Calculations on triclinic PdSe$_2$S$_4$Cl$_2$ (No. 2) with r2SCAN with spin–orbit coupling yield a spin splitting ΔE$_{VB}$ of 0.00 meV, a valence-band spin-splitting constant of 0.00 eV Å, a CB spin splitting of 0.00 meV and a CB spin-splitting coefficient α of 0.00 eV Å.

Calculations on triclinic Sn$_2$Se$_3$S (No. 2) with r2SCAN with spin–orbit coupling yield a spin splitting ΔE$_{VB}$ of 0.00 meV, a valence-band spin-splitting constant of 0.00 eV Å, a CB spin splitting of 0.00 meV and a CB spin-splitting coefficient α of 0.00 eV Å.